Simulation summary

According to hybrid DFT (HSE06), interstitial magnesium diffusion in Sc2O3 (Ia-3, no. 206) (bixbyite, q=+2) (remark: 1 of the search's elastic bands or relaxations gave no result, which could hide a lower path) has a three-dimensional migration energy of 1.54 eV. According to DFT (r2SCAN), migration of the Zr_Sn–V_Sn pair in SnO2 (P42/mnm, no. 136) (rutile, q=-4) has a three-dimensional migration energy of 3.35 eV and a highest solute-jump saddle-point energy Esp of 3.35 eV. At the hybrid DFT (HSE06) level, interstitial sulfur diffusion in AlN (P63mc, no. 186) (wurtzite, q=0) shows a three-dimensional migration energy of 1.36 eV. At the RPA+ on r2SCAN's orbitals level, S migration by the interstitial mechanism in ZnO (wurtzite, charge +2) (remark: this method missed its lab check) shows a hopping barrier within the (0 0 1) plane of 1.00 eV. At the HSE06 on a learned potential's paths level, barium vacancy hopping in WBa2O3F4 (Cc, no. 9) (ion charge: 2, path: the easiest) shows a migration energy of 1.22 eV. At the RPA+ on r2SCAN's orbitals level, Ge migration by the interstitial mechanism in SiO2 (α-quartz, charge +2) (remark: this method missed its lab check) shows a [0 0 1] migration barrier of 0.15 eV. At the hybrid DFT (HSE06) level, interstitial oxygen diffusion in YF3 (Pnma, no. 62) (orthorhombic, q=0) shows a three-dimensional migration energy of 0.74 eV. At the hybrid DFT (HSE06) level, interstitial oxygen diffusion in GaN (wurtzite, q=0) (remark: this method missed its lab check) shows a hopping barrier within the (0 0 1) plane of 2.19 eV. At the RPA+ on HSE06's orbitals level, interstitial gallium diffusion in TiSrO3 (tetragonal, q=+3) (remark: this method missed its lab check) shows a three-dimensional diffusion barrier of 0.41 eV. According to RPA+ on HSE06's orbitals, V migration by the interstitial mechanism in Ge (diamond-cubic, charge +1, unpaired electrons: 4) (remark: The program warned of gap_may_close) has a three-dimensional diffusion barrier of 0.64 eV. At the RPA+ on r2SCAN's orbitals level, interstitial copper diffusion in GaP (zinc-blende, q=+1) shows a three-dimensional diffusion barrier of 0.42 eV. According to r2SCAN on a learned potential's paths, magnesium vacancy hopping in chalcopyrite MgSiP2 (ion charge: 2, path: the easiest) has a migration energy of 0.46 eV. According to DFT (r2SCAN), migration of the Nb_Co–V_Co pair in Co (P63/mmc, no. 194) (hcp) (remark: In r2SCAN this host's supercell distorts by itself, as its close-packed layers shift by about 0.02 Å into pairs, which gains about 0.3 eV) has a three-dimensional migration energy of 0.97 eV, a highest solute-jump saddle-point energy Esp of 0.29 eV and an activation energy for diffusion of 2.55 eV. According to HSE06 on a learned potential's paths, oxygen vacancy hopping in Ti4Sr3BaO12 (P4/mmm, no. 123) (ion charge: -2, path: the easiest) has a migration energy of 0.58 eV. According to hybrid DFT (HSE06), interstitial chlorine diffusion in TiO2 (P42/mnm, no. 136) (rutile, q=+1) has a [0 0 1] migration barrier of 0.95 eV. At the DFT (r2SCAN) level, interstitial chlorine diffusion in Al2O3 (C2/m, no. 12) (θ-phase, q=-1) shows a [0 1 0] migration barrier of 0.46 eV, a diffusion barrier in the (2 0 1) plane (upper limit) of 3.35 eV and an upper limit on E_mig for 3D diffusion of 3.45 eV. According to RPA+ on r2SCAN's orbitals, migration of the Sb_C–V_C pair in C (diamond-cubic, q=-1) (remark: r2SCAN's barrier changed by -0.91 eV from the smaller supercell to the larger, so it may not be converged in the cell's size; r2SCAN's own value at that k-point differs by 0.68 eV from that with the cell's usual sampling, so the defect's levels disperse or its state differs; this method missed its lab check) has a three-dimensional diffusion barrier of 10.22 eV. At the r2SCAN on a learned potential's paths level, aluminum vacancy hopping in AlInN2 (Pna21, no. 33) (ion charge: 3, path: the easiest) shows a migration energy of 3.18 eV. According to RPA+ on r2SCAN's orbitals, interstitial hydrogen diffusion in YOF (rhombohedral, q=-1) (remark: this method missed its lab check) has a three-dimensional diffusion barrier of 1.31 eV. According to hybrid DFT (HSE06), interstitial magnesium diffusion in BeO (P63mc, no. 186) (wurtzite, q=+2) (remark: In r2SCAN a form with the displaced host atom further from the guest, or the host further rearranged, lies up to 0.2 eV below the lowest compact form) has a barrier to migration along the (0 0 1) plane of 1.07 eV. At the RPA+ on HSE06's orbitals level, interstitial manganese diffusion in In2O3 (bixbyite, q=+3, unpaired electrons: 4) (remark: r2SCAN's barrier changed by +0.40 eV from the smaller supercell to the larger, so it may not be converged in the cell's size; r2SCAN's value in the smaller cell, where this and the later corrections are taken, differs from the larger cell's by 0.40 eV; this method missed its lab check) shows a three-dimensional diffusion barrier of 0.82 eV. At the hybrid DFT (HSE06) level, interstitial phosphorus diffusion in HfO2 (P21/c, no. 14) (monoclinic, q=-1) shows a barrier to migration along the (1 0 0) plane of 1.58 eV. According to hybrid DFT (HSE06), interstitial germanium diffusion in ZnS (zinc-blende, q=0) (remark: this method missed its lab check) has a three-dimensional diffusion barrier of 0.69 eV. At the DFT (r2SCAN) level, Cu migration by the vacancy mechanism in CdTe (F-43m) (zinc-blende, on Cd's site, paired with a vacancy of Cd, charge -3) (remark: The guest and the vacancy have formal charges of one sign, so they may repel, and be kept together only by the definition) shows a three-dimensional migration energy of 1.00 eV and a highest solute-jump saddle-point energy Esp of 1.00 eV. At the DFT (r2SCAN) level, Si migration by the interstitial mechanism in ZnSe (zinc-blende, charge +2) (remark: this method missed its lab check) shows a three-dimensional diffusion barrier of 0.63 eV. At the DFT (r2SCAN) level, B migration by the interstitial mechanism in LaAlO3 (R-3c) (rhombohedral, charge +3) shows a barrier to migration along the (0 0 1) plane of 1.64 eV and an upper limit on E_mig for 3D diffusion of 1.83 eV. According to DFT (r2SCAN), interstitial oxygen diffusion in CoSi2 (Fm-3m, no. 225) (fluorite-type) has a three-dimensional migration energy of 1.17 eV. At the r2SCAN on a learned potential's paths level, interstitial aluminum diffusion in δ-Al3Ni2 (P-3m1, no. 164) (path: the easiest) shows a migration energy of 0.66 eV. At the r2SCAN+rVV10 on a learned potential's paths level, antimony vacancy hopping in PtFeSb6 (C2/m, no. 12) (path: the easiest) shows a migration energy of 1.21 eV. At the DFT (r2SCAN) level, C migration by the interstitial mechanism in MoS2 (P63/mmc) (bulk 2H, charge 0) shows a barrier to migration along the (0 0 1) plane of 2.16 eV and an upper limit on E_mig for 3D diffusion of 2.71 eV. According to hybrid DFT (HSE06), Co migration by the interstitial mechanism in LiTaO3 (R3c) (rhombohedral, charge +3) (remark: At the highest saddle the closed shell isn't the lowest electronic state; If the spin changes on the way, to 2 unpaired electrons, the barrier in r2SCAN could be as low as 1.93 eV; If the spin changes on the way, to 2 unpaired electrons, the barrier in HSE06 could be as low as 1.76 eV; If the spin changes on the way, to 4 unpaired electrons, the barrier in r2SCAN in the smaller cell could be as low as 2.35 eV) has a three-dimensional migration energy of 2.96 eV. According to r2SCAN on a learned potential's paths, silicon vacancy hopping in FeB-type TiSi (path: the easiest) has a migration energy of 0.74 eV.